First-principles data

TaC [Fm-3m, no. 225], cobalt diffusion by exchange with a vacancy, on Ta's site, paired with a vacancy of Ta, rich limits set by the pure elements or spontaneous vacancies, ignoring other compounds; optB86b-vdW on r2SCAN geometries (remark: the same calculation in r2SCAN missed its lab check; diffusion in real samples may be far faster); activation energy of diffusion with equilibrium vacancies (Ta-rich) 7.17 eV; activation energy of diffusion with equilibrium vacancies (C-rich) 6.58 eV
gas-phase ion-pair formation e⁻ + AlMe2(acac) → AlMe(acac)⁺ + CH3⁻ + e⁻, acac: acetylacetonato; r2SCAN-D4//ωB97X-D3(BJ) (remark: not checked against measurements); thermochemical threshold energy at 0 K 8.61 eV